Computed values

DFT-LDA gives FeNiS4 (P2/m) an average DOS within approximately ±0.2 eV of the Fermi level of 0.558 states/eV per atom.
DFT (PBE) predicts that platinum has an average DOS within approximately ±0.2 eV of the Fermi level of 1.885 states/eV per atom, a mean Fermi speed of 4.084 10⁵ m/s, a modulus of rigidity (Hill average) of 55.12 GPa, a Hill Young's modulus E_H of 153.8 GPa, a single-crystal elastic constant C11 of 302.2 GPa and a single-crystal elastic constant C12 of 217.3 GPa. Measurements on it find a shear modulus of 63 GPa, a Young's modulus of 166 GPa (fcc), a C11 of 346.7 GPa (cubic, single crystal) and a C12 of 251 GPa (fcc).
DFT (PBE) gives Sr2MgOsO6 (Fm-3m) (+4.5% shear strain between [110] and [001]) an average DOS within approximately ±0.2 eV of the Fermi level of 0.352 states/eV per atom, a near-E_F spin polarization of 75.82 % and a maximum local spin moment of 1.262 Bohr magnetons.
DFT (PBEsol) gives Si5C3Ge2 (R3m) (at 5 GPa) (remark: doubtful: the k-mesh, or the interpolation on it, may be too coarse) an average DOS within approximately ±0.2 eV of the Fermi level of 0.202 states/eV per atom.